Q: What does r2SCAN+rVV10 shifted to the HSE06 gap give for CaS₂O₃·6H₂O in #2?
A: The refractive index at long wavelengths is 1.63, the electronic permittivity is 2.64, the refractive index at 589 nm is 1.64, the birefringence at long wavelengths is 0.075, the birefringence at 589 nm is 0.083 and the Abbe number is 50.
Experimentally, it has a refractive index of 1.56 (triclinic, at 589 nm).

Task: estimate the DFT (r2SCAN) result for LaNiRhSi₂ in #119.
Answer: mean Bader charge (La) 1.54 e, mean Bader charge (Ni) -0.32 e, mean Bader charge (Rh) -1.11 e and mean Bader charge (Si) -0.06 e